| Compound | Space group | Case | Method | Remark | Result |
|---|---|---|---|---|---|
| HfTiIr2Cu2Ga2 | P-4m2 | - | DFT (PBEsol) | - | compression modulus 192 GPa |
| Nb2MoPt | Fm-3m | - | PET-OMAD-S (machine-learned potential) | without LO-TO splitting | top zone-centre optical mode 202 cm^-1 |
| δ-gallium selenide | - | uniaxial [11-20] strain of +1% | CHGNet 0.3.0+D3(BJ) (machine-learned potential) | - | ΔE vs. the undeformed cell 0.179 meV per atom; σ (uniaxial, tension positive) 0.391 GPa |
| NaCuAsO4 | I-4 | - | DFT (r2SCAN) | - | heat of formation -1.4 eV/atom |
| SrCaNBr | R-3m | - | SCAN+rVV10 | doubtful | m_h* (harmonic average over directions) 2.558 mₑ |
| hexagonal dicobalt germanide | P63/mmc | - | DFT (r2SCAN) | doubtful: a missing or small moment may come from starting with too little spin, or none | heat of formation 0.1 eV/atom |
| K2AuCl4 | P4/mmm | - | DFT (r2SCAN) | - | atomic volume 30 Å³ per atom |
| HfMoNi2Ge4 | P4mm | - | PET-OMat-S (machine-learned potential) | - | compression modulus 139 GPa |
| Ba4Ge3O10 | I4/mmm | - | hybrid DFT (HSE06) | - | lowest zone-center optical phonon frequency (negative if imaginary) 66.25 cm^-1 |
| barium carbonate | R3m | under biaxial strain of -1% in the (0001) plane | WC | - | ΔE vs. the undeformed cell 0.935 meV per atom; average in-plane stress (tensile positive) -1.029 GPa |
| Hf2ZrRh | P4/mmm | -0.8% uniaxial strain along [110] | SG4 | - | lowest zone-center optical phonon frequency (negative if imaginary) 82.50 cm^-1 |
| Cu4SSeTe2 | P3m1 | biaxially strained by +3% in the (10-10) plane, cell otherwise fixed | r2SCAN+rVV10+SOC | - | D(E) averaged from about 0.2 eV below to about 0.2 eV above E_F 0.785 states/eV per atom |
| AuCd2Ga | R3m | at the lattice parameters of AuIn2Ga | hybrid DFT (HSE06) | - | D(E) averaged from about 0.2 eV below to about 0.2 eV above E_F 0.332 states/eV per atom; mean magnitude of the group velocity on the Fermi surface 11.51 10⁵ m/s |
| Ba2MgTeO6 | Fm-3m | - | hybrid DFT (HSE06) | - | calculated minimum direct band gap 4.072 eV |
| TaNb2Mo2Rh | I4mm | - | PET-OMAD-S (machine-learned potential) | without LO-TO splitting | top zone-centre optical mode 254 cm^-1 |
| B19 TiPd | - | - | HSE12 | - | D(E) averaged from about 0.2 eV below to about 0.2 eV above E_F 0.713 states/eV per atom; mean magnitude of the group velocity on the Fermi surface 4.227 10⁵ m/s |
| Si2CGe | Pmn21 | uniaxial ε_[010] = +2.4%, ε_⊥ = 0 | DFT (PBEsol) | - | D(E) averaged from about 0.2 eV below to about 0.2 eV above E_F 0.188 states/eV per atom; ΔE vs. the undeformed cell 6.443 meV per atom; σ (uniaxial, tension positive) 5.307 GPa |
| NaBe4As3 | R-3m | - | PET-OMat-S (machine-learned potential) | - | lowest zone-center optical phonon frequency (negative if imaginary) 75.46 cm^-1; average κ_L at 300 K 4.039 W m⁻¹ K⁻¹; κ_ph(300 K) perpendicular to the c axis 5.296 W m⁻¹ K⁻¹; c-axis lattice thermal conductivity at 300 K 1.526 W m⁻¹ K⁻¹; isotopically pure lattice thermal conductivity κ_pure at 300 K, averaged over x, y and z 4.039 W m⁻¹ K⁻¹ |
| AlBP2 | P3m1 | - | PET-OMat-S (machine-learned potential) | - | atomic volume 16 Å³ per atom |
| YHf2B6 | P6/mmm | - | hybrid DFT (HSE06) | - | D(E) averaged from about 0.2 eV below to about 0.2 eV above E_F 0.137 states/eV per atom |
| HfMo3N4 | I4/mmm | - | DFT (PBEsol) | - | heat of formation -0.6 eV/atom |
| Ca2CdI2Br4 | C2/m | - | r2SCAN+D3(BJ) | - | m_h* (harmonic average over directions) 1.046 mₑ; highest Γ-point phonon frequency of the simulation cell 234.1 cm^-1; ΔH_mix relative to Ca2CdI6 (C2/m) and Ca2CdBr6 (C2/m) 7.039 meV per atom |
| W2Co6Al3Cu | I4mm | - | DFT (r2SCAN) | - | transverse wave speed c_T in a polycrystalline solid 3.561 km s⁻¹; Debye temperature from elastic constants 519.4 K |
| Cs2CaMgAs2 | P-4m2 | - | PET-MAD-S 1.6 (machine-learned potential) | - | heat of formation -0.9 eV/atom |